DFT results

compound; symmetry; theory; remark; formation energy [eV/atom]
orthorhombic bismuth vanadate (BiVO₄); Cmmm, orthorhombic; r2SCAN; -; -1.8
trigonal Ce₂Se₆Zr; P-3m1, trigonal; SevenNet-0 (machine-learned potential); doubtful: it relaxed to a cell whose proportions differ from the given one's by over 8%; -1.5
ScGe2InTe5; P3m1; r2SCAN; doubtful: it includes the strain energy of another functional's geometry; -0.5
rhombohedral AlAsInN; R3m, rhombohedral; PBE; -; -0.4
tetragonal Au₂Se₄Sr; I4₁/a, tetragonal; LDA; -; -0.6
tetragonal ordered Cd₀.₂Mg₀.₈Se; I-4m2, tetragonal; PET-MAD-S 1.6 (machine-learned potential); -; -1.3
monoclinic ordered Ta₁.₅Nb₀.₅O₅; Pm, monoclinic; BLYP; doubtful: it includes the strain energy of another functional's geometry; -3.0
trigonal BC₂V; P3m1, trigonal; PET-OMat-S (machine-learned potential); -; 0.4
monoclinic AsBi₃SeTe₅; Cm, monoclinic; PBEsol; -; -0.2
ThZn2; P6/mmm; rev-vdW-DF2; doubtful: it includes the strain energy of another functional's geometry; -0.3
tetragonal Ba₂O₆SnTa; P4/mmm, tetragonal; PBE; -; -2.6
tetragonal Al₂Mn₆Nd₃; I-42m, tetragonal; PBE; -; 0.0